## dhcp Pd [P63/mmc]
r²SCAN results
real dielectric function ε_1(633 nm): -15
imaginary part of the dielectric constant at a wavelength of 633 nm: 21

## Ta3Mo5 [Immm]
r²SCAN results
real dielectric function ε_1(633 nm): -2.9
imaginary part of the dielectric constant at a wavelength of 633 nm: 26

## Mg4InGa15 [P4/mmm]
r²SCAN results
real dielectric function ε_1(633 nm): -49
imaginary part of the dielectric constant at a wavelength of 633 nm: 21

## Zr4SnSiC2 [P-6m2]
r²SCAN results
real dielectric function ε_1(633 nm): 2.3
imaginary part of the dielectric constant at a wavelength of 633 nm: 17

## Ba2Pt5Ag5 [Pmmm]
r²SCAN results
real dielectric function ε_1(633 nm): 0.81
imaginary part of the dielectric constant at a wavelength of 633 nm: 23

## HfRhPdPt [Pmmm]
r²SCAN results
real dielectric function ε_1(633 nm): 18
imaginary part of the dielectric constant at a wavelength of 633 nm: 23

## BaAuIn2Ga [I4mm]
r²SCAN results
real dielectric function ε_1(633 nm): -6.4
imaginary part of the dielectric constant at a wavelength of 633 nm: 19

## ScPdPt6 [P4/mmm]
r²SCAN results
real dielectric function ε_1(633 nm): -5.4
imaginary part of the dielectric constant at a wavelength of 633 nm: 26

## Co4Al13 [C2/m]
r²SCAN results
real dielectric function ε_1(633 nm): 13
imaginary part of the dielectric constant at a wavelength of 633 nm: 22

## SrCaY2S4 [P2/m]
r²SCAN results
real dielectric function ε_1(633 nm): -1.3
imaginary part of the dielectric constant at a wavelength of 633 nm: 1.2

## Sc4NiPt2 [R-3m]
r²SCAN results
real dielectric function ε_1(633 nm): -4.4
imaginary part of the dielectric constant at a wavelength of 633 nm: 11

## MgRuAl11 [C2/m]
r²SCAN results
real dielectric function ε_1(633 nm): -18
imaginary part of the dielectric constant at a wavelength of 633 nm: 36

## AgSnTe3 [C2/m]
r²SCAN+rVV10 results
real dielectric function ε_1(633 nm): 2.6
imaginary part of the dielectric constant at a wavelength of 633 nm: 15

## Y2ScAlO [P4/mmm]
r²SCAN results
real dielectric function ε_1(633 nm): -0.69
imaginary part of the dielectric constant at a wavelength of 633 nm: 28

## Sr3LaPd4 [P4/mmm]
r²SCAN results
real dielectric function ε_1(633 nm): -5.5
imaginary part of the dielectric constant at a wavelength of 633 nm: 15

## CuAgAuZn2 [Cmcm]
r²SCAN results
real dielectric function ε_1(633 nm): -15
imaginary part of the dielectric constant at a wavelength of 633 nm: 7.4